Calculated properties

Compound, Symmetry, Case, Functional, Calculated band gap [eV], lab value
In2Ga3As2N3, C2, -, DFT (r2SCAN), 0.30, -
LaAlO3(100) surface, I4/mcm, 10.8 Å slab, HSE06@PBE, 5.48, "bulk LaAlO3 (perovskite, R-3c): band gap = 5.6 eV"